PBEsol on r²SCAN geometries gives an extra Ru atom in amorphous Ta3N5 (mean over cells' lowest sites) (remark: not checked against measurements; a learned potential made the glass) a trap level Et − Ev (4+/3+) of 0.20 eV and a trap level Et − Ev (3+/2+) of 0.48 eV.
r²SCAN-D4//ωB97X-D3(BJ) predicts that the gas-phase dissociative ionization e⁻ + PtCp(OH) → PtCp⁺ + OH + 2 e⁻ (remark: not checked against measurements; a ground state's spin is unsure) has a thermodynamic threshold energy at 0 K of 11.06 eV.
ωB97M-V//ωB97X-D3(BJ) gives CH3⁺ formation by elimination of neutral C2H3 from gas-phase C3H6⁺ (parent molecule: propene) (remark: not checked against measurements) a fragmentation energy at 0 K of 4.62 eV.
r²SCAN-D4//ωB97X-D3(BJ) gives non-resonant production of the Cu⁺/F⁻ ion pair by electron impact on gaseous CuF (remark: not checked against measurements) a thermodynamic threshold energy at 0 K of 9.18 eV.
harmonic transition-state theory on r²SCAN+rVV10//rev-vdW-DF2 gives the reaction AlCpI* → AlI* + (Cp)* on Al/Ir-terminated IrAl(110) (remark: the same calculation in rev-vdW-DF2 missed its lab check on barriers; DFT didn't follow the whole path) a log10 k_fwd (s⁻¹) at 200 °C of 3.3, a log10 k_fwd (s⁻¹) at 300 °C of 5.3, a log10 k_fwd (s⁻¹) at 400 °C of 6.7 and a log10 of the backward rate constant in site⁻¹ s⁻¹ at 300 °C and unit coverages of 7.5.
transition-state theory on optB88-vdW//r²SCAN+rVV10 (no better than guessing on published processes) predicts that the initial uptake of bis(cyclopentadienyl)ruthenium after the inhibitor bis(dimethylamino)dimethylsilane (100 Pa; a layer with a one-molecule gap in each cell wherever it stays) on clean TiN(100) slab versus an a-Si3N4 slab with mixed termination (4.3 NH2 + 4.3 NH per nm²) (at 10 Pa precursor) (remark: r2SCAN+rVV10 missed its lab check on sticking probabilities; first steps on ideal surfaces, not a film's selectivity; one patch of a glass that a learned potential made; the limits are for a further step that takes 1 s or no time; the slab has a lower form; this approach missed its lab check on selectivity; uptake on TiN(100) is rough) has a lower limit of the base-10 logarithm of the rate of uptake on TiN(100) relative to that on Si3N4 at 350 °C of 7.7 and an upper limit of the common logarithm of the ratio of the uptake rate on the (100) surface of TiN to that on Si3N4 at 350 °C of 10.7.
CCSD(T)//ωB97X-D3(BJ) predicts that the gas-phase dissociative ionization e⁻ + AlEtCl2 → AlCl2⁺ + C2H5 + 2 e⁻ (remark: not checked against measurements) has a thermodynamic threshold energy at 0 K of 11.18 eV.
harmonic transition-state theory on optB88-vdW//rev-vdW-DF2 gives the reaction IrCl(CO)3* + Si* → Ir(CO)3* + SiCl* on Si-terminated IrSi(011) (axes b < a < c) (remark: the same calculation in rev-vdW-DF2 missed its lab check on barriers) a log10 of the forward rate constant in s⁻¹ at 200 °C, per site at unit coverages of 6.0, a log10 of the forward rate constant in s⁻¹ at 300 °C, per site at unit coverages of 7.2, a log10 of the forward rate constant in s⁻¹ at 400 °C, per site at unit coverages of 8.0 and a log10 of the backward rate constant in site⁻¹ s⁻¹ at 300 °C and unit coverages of 3.8.
transition-state theory with Eckart tunneling on ωB97M-V//ωB97X-D3(BJ) gives the gas-phase ligand exchange Co(CH2CHCH2)(CO)3 + BH3 → CoH(CO)3 + BH2CH2CHCH2 (remark: not checked against measurements) a log10 P_rxn (per collision, T = 100 °C, high-pressure limit) of -11.2, a log10 P_rxn (per collision, T = 200 °C, high-pressure limit) of -9.8, a log10 P_rxn (per collision, T = 300 °C, high-pressure limit) of -8.8 and a log10 P_rxn (per collision, T = 400 °C, high-pressure limit) of -8.2.
r²SCAN+rVV10 gives a surface Si atom (bonded to 3 Co and 2 Si, and to Co of the adsorbate; 0.1 Å below the adsorbate-free surface's top heavy atom) beside intact adsorbed Co(CO)3(NO) on adsorbate-free (111) surface of CoSi2 with Si/Co/Si as its top three atomic layers (adsorbate coverage of 0.91 per nm²) (remark: at best metastable, as a reacted form is lower) a minimum bond distance r_min(Si–Co) of 2.22 Å, a largest bonded Si–Co distance of 2.25 Å, a lower end of the Si–Si bond-length range of 2.47 Å, a max. Si-Si bond distance of 2.60 Å and a Si–Co bond length to the adsorbate of 2.35 Å.
RPBE gives SiC (silicon carbide) [P6_3mc] (4H structure, (11-20)[0001] shear strain applied, other strain components free to relax) (remark: the same calculation in r2SCAN missed its lab check; in r2SCAN an instability sets in before the peak) an ideal shear strength (first maximum of the true stress) of 40.7 GPa.
DFT (r2SCAN) gives an O atom (bonded to 3 In and 1 Ga; 3.79 Å from the defect) at interstitial H (charge -1; as H on metal; nearest metals In at 1.8 Å, In at 1.9 Å, Ga at 2.7 Å, Ga at 3.2 Å and In at 3.4 Å) in non-crystalline In–Ga–Zn oxide with [In]:[Ga]:[Zn] = 2:2:1 (remark: not checked against measurements; a learned potential made the glass; usually not the lowest form at this charge; without the cell's charged background, about 0.2 eV higher per unit of positive charge; with the core hole its sign may differ) an initial-state O 1s core-level binding energy shift relative to the O average in the defect-free film of -0.25 eV and an O 1s BE shift (initial state only, same atom, defective minus pristine) of -0.09 eV.
HSE06+rVV10 on r²SCAN+rVV10 geometries predicts that one Ir atom on free-standing monolayer 1H-WS2 with one S vacancy in the upper face (remark: not checked against measurements; from below, a trap on the path costs more to leave) has a permeation barrier through the sheet from the upper side, relative to the adsorption site where the atom lands of 5.22 eV and a through-layer migration barrier for an atom landing on the lower face, relative to its landing site of 2.49 eV.
DFT (r2SCAN) gives the coincidence interface of C54 TiSi2(001) with Si-terminated 3C-SiC(111) (matched at 3:7 surface cells, rotated by 10.7°, SiC strained by 1.6% and 1%, with a the shortest axis and c the longest) (remark: an idealized interface) a shortest Si-C distance across the interface of 3.11 Å, a shortest Si-Si distance across the interface of 2.36 Å, a shortest Ti-C distance across the interface of 2.49 Å and a shortest Ti-Si distance across the interface of 2.61 Å.
r²SCAN-D4//ωB97X-D3(BJ) gives gaseous VOF2⁻ (triplet, anion of: difluorooxovanadium) (remark: the singlet is spin-contaminated, so the true gap may differ much) an electronic energy of the singlet state with respect to the triplet state of 0.17 eV.
DFT (r2SCAN) gives V_O + H near the interface of a-Al2O3 on a-InGaZn4O7 (2.2 Å into the a-InGaZn4O7 from interface 1) (remark: one site in one model; the glass itself may hold the carrier; the passivant doesn't stay bonded at the defect; includes a wider rearrangement of the stack; its depth differs with its charge; the same calculation in HSE06 missed its lab check) an ε(+3/+1) − E_VBM, a-InGaZn4O7 of 0.84 eV.
DFT (r2SCAN) predicts that hydrogen diffusing interstitially in TiAlN2 [I4_1/amd] (highest saddle point along the three-dimensional migration path, H adjacent to 1 N and 1 Ti) has a QTAIM atomic charge q(H) of -0.08 e and a V_Bader(H) of 2.4 Å3.
r²SCAN+rVV10 predicts that a 2-atom Al cluster on Ru(0001), with a full layer of H in fcc hollows (most stable three-dimensional or standing geometry) has a minimum Al–Al distance within the cluster of 2.72 Å, a shortest distance to a surface H atom of 1.94 Å, a Σq_Bader over the cluster atoms of 1.47 e, a Hirshfeld net spin population N↑ − N↓ of the cluster of 0.0 Bohr magnetons and an adhesion energy relative to the free cluster frozen in its supported geometry (positive = bound) of 3.42 eV.
DFT (r2SCAN) gives an O atom (bonded to 3 In; 3.11 Å from the defect) at an O vacancy holding one H (charge -1; as H on metal; the missing O was bonded to 3 In; nearest metals In at 1.4 Å, In at 1.9 Å, In at 2.3 Å, In at 3.1 Å and In at 3.8 Å) in a-In2O3 (remark: not checked against measurements; a learned potential made the glass; metals trap two of the electrons, and in HSE06 such forms are almost never as stable as charge +1; without the cell's charged background, about 0.2 eV higher per unit of positive charge; with the core hole its sign may differ) an initial-state O 1s core-level binding energy shift relative to the O average in the defect-free film of -0.41 eV and an O 1s BE shift (initial state only, same atom, defective minus pristine) of -0.36 eV.
rev-vdW-DF2 predicts that AlH2(N(CH3)3) on Ir(111) (remark: this method missed its lab check) has a ΔEf [Al(s), CH4(g), NH3(g), H2(g) reference] of -1.46 eV.
transition-state theory on r²SCAN+rVV10 predicts that the reaction O-H* + Hf(NMe2)4 → O-Hf(NMe2)3* + HNMe2 (first ligand exchange) on amorphous InGaZnO4 with 6.9 OH per nm² (1.16 nm² cell) (remark: this method missed its lab check on barriers; a barrierless path may exist; a higher saddle may lie on the way; a lower path may exist; a more strongly bound state lies off this path; one patch of a glass that a learned potential made) has a log10 of the rate constant in s⁻¹ from the adsorbed state at 100 °C of 3.9, a log10 of the rate constant in s⁻¹ from the adsorbed state at 200 °C of 5.7, a log10 of the rate constant in s⁻¹ from the adsorbed state at 300 °C of 6.9 and a log10 of the rate constant in s⁻¹ from the adsorbed state at 400 °C of 7.7.
DFT (r2SCAN) predicts that an In atom (bonded to 6 O; 3.43 Å from the defect) at an O vacancy (charge +2; the missing O was bonded to 2 In and 1 Zn; nearest metals Zn at 2.0 Å, In at 2.4 Å, In at 2.5 Å, In at 3.4 Å and In at 3.5 Å) in non-crystalline In–Ga–Zn oxide with [In]:[Ga]:[Zn] = 5:1:3 (remark: not checked against measurements; a learned potential made the glass; without the cell's charged background, about 0.2 eV higher per unit of positive charge; with the core hole its sign may differ) has an initial-state In 1s core-level binding energy shift relative to the In average in the defect-free film of 0.17 eV and an In 1s BE shift (initial state only, same atom, defective minus pristine) of -0.22 eV.
transition-state theory on HSE06-D3(BJ)//r²SCAN+rVV10 predicts that the reaction Ru(tmm)(CO)3 → Ru(tmm)(CO)2* + CO (Ru(tmm)(CO)3 = tricarbonyl(trimethylenemethane)ruthenium) at a full inhibitor layer of benzotriazole (bound by benzotriazole + NH2* → C6H4N3* + NH3; 3.4 per nm²) on a-Si3N4 slab terminated by NH2 (4.3 nm⁻²) and NH (4.3 nm⁻²) (10 Pa gas pressure, 1.16 nm² cell) (remark: not checked against measurements; from a constrained structure, not a true saddle; its edge-sharing tetrahedra may be unusually reactive; one patch of a glass that a learned potential made; the slab has a lower form; with estimated vibrations) has an Arrhenius activation energy of the reaction from the adsorbed state at 250 °C of 3.77 eV, a base-10 logarithm of the unimolecular rate constant from the adsorbed state in s⁻¹ at 250 °C of -22.9 and a log10 of the reactive sticking coefficient at 250 °C of -35.4.
scalar-relativistic r²SCAN gives an isolated pair of neutral Be and K atoms (lowest electronic state found, head-on collision, by centre-of-mass energy) (remark: not checked against measurements) a closest-approach distance at 1 eV of 2.223 Å, a closest-approach distance at 3 eV of 1.811 Å, a closest-approach distance at 10 eV of 1.304 Å, a closest-approach distance at 30 eV of 1.004 Å, a closest-approach distance at 100 eV of 0.705 Å and a closest-approach distance at 300 eV of 0.457 Å.
HSE06 on r²SCAN geometries predicts that a Zn atom (bonded to 4 O; 2.62 Å from the defect) (the lower in coupling of 2 such) at interstitial H (charge +1; as a hydroxyl; nearest metals Zn at 2.5 Å, Zn at 2.6 Å, Zn at 2.6 Å, Zn at 2.7 Å and Zn at 2.7 Å) in amorphous In-Zn oxide (In:Zn = 1:1) (remark: such values missed their lab check; a learned potential made the glass; the structure isn't a minimum in HSE06; includes a lasting rearrangement of the glass) has a zinc-67 quadrupolar coupling C_Q of -16.9 MHz.
rev-vdW-DF2 predicts that surface decomposition of SiFCH3* to SiCH3* + F* on the Si termination of NiSi2(111) (remark: this method missed its lab check) has an activation barrier relative to the adsorbed reactant of 0.51 eV.
DFT-PBEsol predicts that the band of the bend of CH bonded to two C and Hf (mixed with the C-C stretch of CH bonded to two C and Hf; the 4th highest in wavenumber of 6 such; 2 modes per cell) at the reacting site after the step O-H* + HfCp(NMe2)3 → O-Hf(C5H5)(NMe2)2* + HNMe2 on SiO2(101) (α-cristobalite, 4.9 single silanols/nm²) (supercell cross-section 1.6 nm²) (remark: not checked against measurements; the product may have lower forms; rough, from few k-points) has an infrared intensity per cell, sum of the two in-plane polarizations of 53 km/mol.
ωB97M-V//ωB97X-D3(BJ) predicts that the dissociation of Ga(O)H into GaH and O in the gas phase (remark: not checked against measurements) has a dissociation energy at 0 K of 4.16 eV.
rev-vdW-DF2 with HSE06 band edges predicts that copper at an interstitial site (Cu_i) in ZnO (zinc oxide) (chemical potentials referenced to the elemental phases) (remark: a lower state may be missing; not checked against measurements) has a defect formation energy at mid-gap of 1.94 eV and an energetically most favorable charge state, Fermi level halfway between VBM and CBM of 1 e.
DFT (r2SCAN) predicts that Pb on Nb's site at the top of the slip by 1/2[1-11] on (110) in Nb [Im-3m] has a Bader charge of Pb at the site nearest the fault plane of -0.94 e, a distance between lead and its closest atom, for Pb on the site nearest the fault plane of 2.918 Å, a Bader charge of Pb far from the fault of -0.96 e, a distance between Pb and its closest neighboring atom, far from the fault of 2.971 Å and a relaxation volume at a bulk-like site far from the fault plane of 5.4 Å3.
r²SCAN on r²SCAN+rVV10 geometries predicts that a C atom (bonded to O and Co, and to Si and Ti of the surface) of intact adsorbed CoCp(CO)2 on bare C54-TiSi2(001) (coverage 0.64 per nm²) (remark: the thin slab distorts; the surface is metastable, as it has a lower form; at best metastable, as a reacted form is lower; a bond of the surface opens) has a ground-state Bader charge of C of 0.14 e, a Bader atomic charge q(C) in the core-hole final state, hole charge counted of -0.48 e and a gain in QTAIM electron population of the adsorbate due to the core hole (exaggerates the charge transfer) of 1.04.
RPBE gives diffusion of the Sc self-interstitial along the coincidence interface of Al3Sc(111) with O-terminated α-quartz SiO2(0001) (matched at 3:4 surface cells, rotated by 30°, SiO2 strained by 1.7% and 1.7%) (remark: the same calculation in r2SCAN missed its lab check; an idealized interface; metastable, as the host can rebuild around the defect; a path might leave an antisite behind; may depend on the cell's width; a lower structure may exist) a barrier height for diffusive migration along [10-1] of 1.44 eV and a barrier height for diffusive migration along [-12-1] of 1.44 eV.